monoclinic LaTaO4 (P21/c), -0.75% uniaxial strain along [100]; GGA-PBEsol; maximum first-shell O–neighbour separation r<sub>max</sub>: 2.040 angstrom; mean lateral strain ε<sub>lat</sub>: 0.150 %